Simulation summary

PBEsol's bands and phonons, by Fröhlich's formula gives orthorhombic BaI₂ (Pnma) a Fröhlich α (greater of the electron and hole values) of 8.0.